Computed values

compound, space group, system, functional, result
HfTiMoNi, F-43m, -, HSE06, ΔE_f -0.20 eV atom⁻¹
LaPt4Pd, P-6m2, -, SG4, DOS within ~0.2 eV of E_F 0.713 states/eV per atom
K3NaN4Br2, Cm, -, HSE06, mean atomic volume 24.7 Å³/atom
Ga2In2AlN5, R-3m, keeping the Sc2In2AlN5 lattice, PBEsol, lowest optical phonon frequency at Γ (imaginary shown as negative) -61.92 cm-1